compound & space group & system & method & remark & isotropic component of the germanium-73 hyperfine tensor [MHz] & uniaxial part (A∥ − A$_{iso}$)/2 of the Ge-73 hyperfine tensor [MHz] \\
\hline
diamond-cubic Ge & Fd-3m & Cu on Ge's site, at the measured lattice, charge -2, spin 1/2, about Cs symmetry, nucleus: Ge with 4 Ge at 2.45 to 2.47 Å, 5.95 Å from the atom with the most spin, mean of 2 alike & r2SCAN on HSE06 geometries & probably depends on the cell's size; sensitive to the k-mesh; the isotropic part lacks core polarization & -13.2 & -2.20 \\